Computed values

[r2SCAN] orthorhombic PtNiTa in Ama2 (remark: metallic, and in good metals electrons carry most of the heat): bulk over shear modulus = 3.09, longitudinal sound speed = 4.65 km/s, transverse sound speed = 2.21 km/s, mean sound speed = 2.49 km/s, Debye temperature = 303 K, minimum lattice thermal conductivity = 0.85 W/(m K)
[r2SCAN] orthorhombic Ru5Fe in Amm2 (remark: metallic, and in good metals electrons carry most of the heat): bulk over shear modulus = 1.76, longitudinal sound speed = 6.63 km/s, transverse sound speed = 3.77 km/s, mean sound speed = 4.19 km/s, Debye temperature = 527 K, minimum lattice thermal conductivity = 1.4 W/(m K)